DFT results

Within LAK on r2SCAN geometries, a Zn atom (bonded to 4 O; 2.72 Å from the defect) at an O vacancy holding one H (charge -1; as H on metal; the missing O was bonded to 1 In, 1 Ga and 1 Zn; nearest metals Zn at 1.5 Å, Ga at 1.9 Å, In at 2.2 Å, Zn at 2.7 Å and In at 3.1 Å) in underdense amorphous InGaZnO4 of density 5.24 g/cm³ (remark: such values missed their lab check; a learned potential made the glass; metals trap two of the electrons, and in HSE06 such forms are almost never as stable as charge +1) is found to have a quadrupole coupling C_Q of ⁶⁷Zn of 20.7 MHz. Within HSE06 on r2SCAN geometries, a Zn atom (bonded to 4 O; 3.73 Å from the defect) at interstitial H (charge -1; as a hydroxyl; nearest metals Ga at 2.3 Å, Zn at 2.3 Å, Zn at 2.4 Å, Zn at 2.6 Å and Zn at 2.7 Å) in amorphous Ga-Zn oxide (Ga:Zn = 1:2) (remark: such values missed their lab check; a learned potential made the glass; metals trap two of the electrons, and in HSE06 such forms are almost never as stable as charge +1; includes a lasting rearrangement of the glass) is found to have a quadrupole coupling C_Q of ⁶⁷Zn of -18.7 MHz. Within HSE06 on r2SCAN geometries, a Zn atom (bonded to 4 O at 1.92 to 2.05 Å) (the higher in coupling of 2 such) in amorphous In-Zn-O with In:Zn = 1:3 (quenched structure 2, no defects) (remark: such values missed their lab check; a learned potential made the glass) is found to have a quadrupole coupling C_Q of ⁶⁷Zn of 21.1 MHz. Within HSE06 on r2SCAN geometries, a Zn atom (bonded to 4 O at 1.88 to 2.05 Å) in amorphous In-Zn oxide (In:Zn = 1:2) (defect-free, quenched sample 2) (remark: such values missed their lab check; a learned potential made the glass) is found to have a quadrupole coupling C_Q of ⁶⁷Zn of -27.8 MHz. A Zn atom (bonded to 4 O; to 5 O without the defect; 2.11 Å from the defect) at an O vacancy holding two H (charge +2; as one H on metal and a hydroxyl; the missing O was bonded to 1 Ga and 3 Zn; nearest metals Ga at 1.8 Å, Zn at 2.1 Å, Zn at 2.3 Å, Zn at 2.8 Å and Zn at 3.3 Å) in amorphous oxide with a metal composition of In:Ga:Zn = 1:3:6 was studied in LAK on r2SCAN geometries (remark: such values missed their lab check; a learned potential made the glass; the structure isn't a minimum in HSE06), where its quadrupole coupling C_Q of ⁶⁷Zn equals 27.4 MHz. A Zn atom (bonded to 4 O; 3.62 Å from the defect) at an O vacancy holding one H (charge +1; as H on metal; the missing O was bonded to 1 In and 4 Zn; nearest metals Zn at 1.8 Å, Zn at 2.2 Å, In at 2.2 Å, Zn at 2.6 Å and Zn at 2.7 Å) in amorphous In-Zn-O with In:Zn = 1:5 was studied in LAK on r2SCAN geometries (remark: such values missed their lab check; a learned potential made the glass), where its quadrupole coupling C_Q of ⁶⁷Zn equals -23.0 MHz. Within r2SCAN, a Zn atom (bonded to 4 O at 1.94 to 2.07 Å) in amorphous oxide with a metal composition of In:Ga:Zn = 1:1:4 (quenched structure 3, no defects) (remark: such values missed their lab check; a learned potential made the glass) is found to have a quadrupole coupling C_Q of ⁶⁷Zn of -18.6 MHz and a field-gradient asymmetry η of 0.81.